| Crystal | Space group | Case | Theory | Formation energy with Fermi level at valence band top (charge +1) [eV] | Formation energy with Fermi level at valence band top (charge 0) [eV] | Formation energy with Fermi level at valence band top (charge -1) [eV] |
|---|---|---|---|---|---|---|
| ordered Cd0.75Zn0.25S | P-43m | Li-on-Cd substitution, at the allowed chemical potentials that minimize its formation energy | r2SCAN with HSE06 band edges | 0.96 | 1.19 | 1.50 |